Calculated properties

## Ba3SrTa2O9 [P-3m1], Ni substituting for Ta, 1 in 4
r2SCAN meta-GGA results
lattice constant a: 5.904 Å
lattice constant c: 7.474 Å
mean distance from the doped site to its 6 nearest neighbours: 1.911 Å
change in volume per atom: -3.186 %

## aragonite calcium carbonate(001) surface, d$_{slab}$ = 11.9 Å
r2SCAN meta-GGA results
surface energy: 0.73 J/m²
expt.: CaCO3 (R-3c): surface energy = 0.23 J/m² (experimental)

## NaKTeBr$_{6}$ [P312, no. 149]
PET-OMat-S (machine-learned potential) results
lowest optical phonon at the zone centre (negative if imaginary): 16.15 cm⁻¹

## VTiO$_{3}$ [R3c, no. 161], neutral O-site vacancy, periodic cell with 40 atoms
r2SCAN meta-GGA results
net spin moment of the cell: 0.000 μB
largest spin moment on one atom: 2.278 μB